First-principles data

## amorphous form of InGaZnO₄, O atom (bonded to 2 Ga and 2 Zn; 2.77 Å from the defect) at an O vacancy holding one H (charge -1; as H on metal; the missing O was bonded to 1 In and 2 Ga; nearest metals Ga at 1.7 Å, Ga at 1.8 Å, In at 2.4 Å, Zn at 2.8 Å and Zn at 3.2 Å)
DFT (r2SCAN) results
remark: not checked against measurements; a learned potential made the glass; metals trap two of the electrons, and in HSE06 such forms are almost never as stable as charge +1; without the cell's charged background, about 0.2 eV higher per unit of positive charge; with the core hole its sign may differ
O 1s XPS binding energy shift (initial-state approximation) referenced to the mean of all O sites in the defect-free film: -0.14 eV
initial-state contribution to the O 1s binding energy shift, referenced to the same atom with no defect present: -0.04 eV

## indium gallium oxide (amorphous, 1 In per 2 Ga), O atom (bonded to 3 Ga; 3.17 Å from the defect) at an O vacancy (charge +2; the missing O was bonded to 3 Ga; nearest metals Ga at 1.9 Å, Ga at 2.2 Å, Ga at 2.6 Å, In at 2.8 Å and Ga at 3.1 Å)
DFT (r2SCAN) results
remark: not checked against measurements; a learned potential made the glass; includes a lasting rearrangement of the glass; without the cell's charged background, about 0.2 eV higher per unit of positive charge; with the core hole its sign may differ
O 1s XPS binding energy shift (initial-state approximation) referenced to the mean of all O sites in the defect-free film: 0.10 eV
initial-state contribution to the O 1s binding energy shift, referenced to the same atom with no defect present: -0.15 eV

## amorphous In-Zn oxide (In:Zn = 1:5), O atom (bonded to 2 In and 1 Zn; 3.03 Å from the defect) at an O vacancy (charge 0; the missing O was bonded to 2 In and 2 Zn; nearest metals In at 1.2 Å, Zn at 2.0 Å, In at 2.5 Å, Zn at 2.7 Å and Zn at 3.6 Å)
DFT (r2SCAN) results
remark: not checked against measurements; a learned potential made the glass; with the core hole its sign may differ
O 1s XPS binding energy shift (initial-state approximation) referenced to the mean of all O sites in the defect-free film: -0.49 eV
initial-state contribution to the O 1s binding energy shift, referenced to the same atom with no defect present: -0.02 eV

## amorphous Ga-Zn oxide (Ga:Zn = 1:1), O atom (bonded to 2 Ga and 1 Zn; 2.67 Å from the defect) at an O vacancy (charge +2; the missing O was bonded to 2 Ga and 1 Zn; nearest metals Zn at 1.5 Å, Ga at 2.1 Å, Ga at 2.9 Å, Zn at 3.1 Å and Ga at 3.3 Å)
DFT (r2SCAN) results
remark: not checked against measurements; a learned potential made the glass; includes a lasting rearrangement of the glass; without the cell's charged background, about 0.2 eV higher per unit of positive charge; with the core hole its sign may differ
O 1s XPS binding energy shift (initial-state approximation) referenced to the mean of all O sites in the defect-free film: 0.30 eV
initial-state contribution to the O 1s binding energy shift, referenced to the same atom with no defect present: 0.47 eV

## indium zinc oxide (amorphous, 1 In per 2 Zn), O atom (bonded to 1 In and 3 Zn; 2.65 Å from the defect) at an O vacancy (charge +2; the missing O was bonded to 1 In and 3 Zn; nearest metals Zn at 2.0 Å, Zn at 2.1 Å, Zn at 2.5 Å, In at 2.8 Å and In at 2.9 Å)
DFT (r2SCAN) results
remark: not checked against measurements; a learned potential made the glass; includes a lasting rearrangement of the glass; without the cell's charged background, about 0.2 eV higher per unit of positive charge; with the core hole its sign may differ
O 1s XPS binding energy shift (initial-state approximation) referenced to the mean of all O sites in the defect-free film: 0.46 eV
initial-state contribution to the O 1s binding energy shift, referenced to the same atom with no defect present: 0.36 eV

## amorphous Ga-Zn oxide (Ga:Zn = 5:1), O atom (bonded to 2 Ga and 1 Zn; 2.55 Å from the defect) at an O vacancy holding one H (charge +1; as H on metal; the missing O was bonded to 3 Ga and 1 Zn; nearest metals Ga at 1.7 Å, Ga at 2.1 Å, Ga at 2.3 Å, Zn at 2.8 Å and Ga at 3.5 Å)
DFT (r2SCAN) results
remark: not checked against measurements; a learned potential made the glass; without the cell's charged background, about 0.2 eV higher per unit of positive charge; with the core hole its sign may differ
O 1s XPS binding energy shift (initial-state approximation) referenced to the mean of all O sites in the defect-free film: -0.07 eV
initial-state contribution to the O 1s binding energy shift, referenced to the same atom with no defect present: 0.31 eV

## indium zinc oxide (amorphous, 1 In per 3 Zn), O atom (bonded to 1 In and 3 Zn; 2.78 Å from the defect) at an O vacancy holding one H (charge -1; as H on metal; the missing O was bonded to 1 In and 3 Zn; nearest metals Zn at 1.5 Å, Zn at 1.9 Å, In at 2.2 Å, Zn at 2.7 Å and Zn at 2.9 Å)
DFT (r2SCAN) results
remark: not checked against measurements; a learned potential made the glass; it may ionize in a larger cell; metals trap two of the electrons, and in HSE06 such forms are almost never as stable as charge +1; without the cell's charged background, about 0.2 eV higher per unit of positive charge; with the core hole its sign may differ
O 1s XPS binding energy shift (initial-state approximation) referenced to the mean of all O sites in the defect-free film: 0.04 eV
initial-state contribution to the O 1s binding energy shift, referenced to the same atom with no defect present: -0.44 eV

## In-Ga-Zn oxide (amorphous, 3:1:1 metal atomic ratio), O atom (bonded to 2 In and 1 Ga; 3.60 Å from the defect) at an O vacancy holding one H (charge +1; as H on metal; the missing O was bonded to 2 In and 2 Zn; nearest metals Zn at 1.7 Å, Zn at 1.8 Å, In at 2.5 Å, In at 2.7 Å and Zn at 3.6 Å)
DFT (r2SCAN) results
remark: not checked against measurements; a learned potential made the glass; without the cell's charged background, about 0.2 eV higher per unit of positive charge; with the core hole its sign may differ
O 1s XPS binding energy shift (initial-state approximation) referenced to the mean of all O sites in the defect-free film: 0.39 eV
initial-state contribution to the O 1s binding energy shift, referenced to the same atom with no defect present: 0.01 eV

## In-Ga-Zn oxide (amorphous, 1:1:2 metal atomic ratio), O atom (bonded to 3 In and 1 Zn; 2.83 Å from the defect) at an O vacancy (charge +2; the missing O was bonded to 2 In and 2 Zn; nearest metals Zn at 2.3 Å, In at 2.3 Å, In at 2.3 Å, Zn at 2.8 Å and Zn at 3.2 Å)
DFT (r2SCAN) results
remark: not checked against measurements; a learned potential made the glass; without the cell's charged background, about 0.2 eV higher per unit of positive charge; with the core hole its sign may differ
O 1s XPS binding energy shift (initial-state approximation) referenced to the mean of all O sites in the defect-free film: 0.53 eV
initial-state contribution to the O 1s binding energy shift, referenced to the same atom with no defect present: 0.66 eV

## In-Ga-Zn oxide (amorphous, 2:1:2 metal atomic ratio), O atom (bonded to 2 In and 2 Zn; 2.63 Å from the defect) at an O vacancy holding two H (charge 0; as two H on metals; the missing O was bonded to 2 In and 1 Zn; nearest metals Zn at 2.0 Å, In at 2.1 Å, Zn at 2.9 Å, In at 3.1 Å and Zn at 3.4 Å)
DFT (r2SCAN) results
remark: not checked against measurements; a learned potential made the glass; includes a lasting rearrangement of the glass; with the core hole its sign may differ
O 1s XPS binding energy shift (initial-state approximation) referenced to the mean of all O sites in the defect-free film: -0.31 eV
initial-state contribution to the O 1s binding energy shift, referenced to the same atom with no defect present: -0.15 eV

## gallium zinc oxide (amorphous, 2 Ga per 1 Zn), O atom (bonded to 2 Ga and 1 Zn; 3.90 Å from the defect) at interstitial H (charge -1; as a hydroxyl; nearest metals Ga at 2.4 Å, Zn at 2.6 Å, Zn at 2.7 Å, Zn at 3.1 Å and Ga at 3.2 Å)
DFT (r2SCAN) results
remark: not checked against measurements; a learned potential made the glass; metals trap two of the electrons; without the cell's charged background, about 0.2 eV higher per unit of positive charge; with the core hole its sign may differ
O 1s XPS binding energy shift (initial-state approximation) referenced to the mean of all O sites in the defect-free film: 0.26 eV
initial-state contribution to the O 1s binding energy shift, referenced to the same atom with no defect present: 0.09 eV

## amorphous In-Ga-Zn oxide (In:Ga:Zn = 5:1:3), O atom (bonded to 3 In and 1 Ga; 3.12 Å from the defect) at an O vacancy with one H 2.5 Å away (charge -1; as H on metal; the missing O was bonded to 3 In and 1 Zn; the metals nearest to the vacant site are In at 1.6 Å, In at 1.8 Å, Zn at 2.7 Å, In at 2.7 Å and In at 3.3 Å)
DFT (r2SCAN) results
remark: not checked against measurements; a learned potential made the glass; metals trap two of the electrons, and in HSE06 such forms are almost never as stable as charge +1; without the cell's charged background, about 0.2 eV higher per unit of positive charge; with the core hole its sign may differ
O 1s XPS binding energy shift (initial-state approximation) referenced to the mean of all O sites in the defect-free film: -0.14 eV
initial-state contribution to the O 1s binding energy shift, referenced to the same atom with no defect present: -0.11 eV